First-principles data

the potassium scandium silver oxide KScAg₄O₄ in I4̄m2 was studied in SevenNet-l3i5 (machine-learned potential), where its formation energy per atom equals -0.9 eV/atom.

Within DFT (LDA), GeTaCSn in P3m1 (remark: doubtful: it includes the strain energy of another functional's geometry) is found to have a formation energy per atom of 0.6 eV/atom.

the strontium hafnium tin oxide Sr₂HfSnO₆ in P4/mmm was studied in DFT-PBEsol, where its formation energy per atom equals -2.9 eV/atom.

Within DFT-PBEsol, the cadmium magnesium selenide CdMg₄Se₅ in I4̄m2 is found to have a formation energy per atom of -1.1 eV/atom.

TaZrS4 in P2/m was studied in PBE+D3(BJ), where its formation energy per atom equals -1.4 eV/atom.

the hafnium tantalum niobium carbide HfTa₂NbC₄ in R3m was studied in DFT-r2SCAN, where its formation energy per atom equals -0.9 eV/atom.

Within DFT-r2SCAN, β-quartz germanium dioxide (remark: doubtful: it includes the strain energy of another functional's geometry) is found to have a formation energy per atom of -1.7 eV/atom. Experiment gives GeO2 (phase not stated) a formation enthalpy of -580 kJ/mol, or -2.004 eV/atom (298 K).

Within WC, Cs₂PbGeI₆ in Fm3̄m (remark: doubtful: it includes the strain energy of another functional's geometry) is found to have a formation energy per atom of -1.1 eV/atom.